Calculated properties

formula; symmetry; theory; formation energy from the elements [eV atom⁻¹]
Sr2CrVO6; Fm-3m; PBE+U; -2.8